First-principles data

PBEsol+D3(BJ) predicts that Be2SeS (P-4m2) (remark: doubtful: it includes the strain energy of another functional's geometry) has an energy of mixing ΔE_mix (reference states: BeSe and BeS, both in space group F-43m) of 12.15 meV per atom.